SrGeN2O8 (C2/m) by DFT (r2SCAN) (remark: doubtful) → harmonic mean of the directional hole effective masses 1.634 m0
ordered BeSe0.5Te0.5 (I-42d) by SCAN+rVV10 → harmonic mean of the directional hole effective masses 0.413 m0
Ba2SrH3O3Br3 (R3) by TASK → harmonic mean of the directional hole effective masses 1.844 m0
BNbO4 (F-43m) by DFT-LDA (remark: doubtful) → harmonic mean of the directional hole effective masses 1.902 m0
La2Se2HF (P-6m2) by DFT (r2SCAN) → harmonic mean of the directional hole effective masses 1.012 m0
Sc2Te3 (R-3) by DFT-LDA (remark: doubtful: the gap is so narrow that the bands may be inverted) → harmonic mean of the directional hole effective masses 0.168 m0
PbSn4SeTe4 (I4mm) by optB88-vdW → harmonic mean of the directional hole effective masses 0.132 m0
CsGeH3 (R3m) by vdW-DF-cx → harmonic mean of the directional hole effective masses 0.387 m0
LiZnH3 (R-3c) by optB88-vdW → harmonic mean of the directional hole effective masses 2.273 m0, VRH shear modulus G 14.47 GPa, E_Hill 36.40 GPa, frequency of the highest optical mode at Γ in the computed cell 1638 cm-1, Poisson's ratio (Hill) 0.258, vL (polycrystal) 4.184 km s⁻¹
Ca2GaSbO6 (C2/m) by DFT (PBEsol) (remark: doubtful) → harmonic mean of the directional hole effective masses 1.694 m0
Y3ScS8 (P1) by DFT (PBEsol) → harmonic mean of the directional hole effective masses 0.920 m0, VRH shear modulus G 31.54 GPa, E_Hill 83.46 GPa, frequency of the highest optical mode at Γ in the computed cell 502.3 cm-1, E_mix (ref. YS2 and ScS2, both C2/m) 10.13 meV/atom, Poisson's ratio (Hill) 0.323
BaZnOTe (P63mc) by r2SCAN+D3(BJ) → harmonic mean of the directional hole effective masses 0.371 m0